We ran r2SCAN+D3(BJ) on GaAl3N2As2 [P-4m2] and found that its computed band gap is 0.93 eV.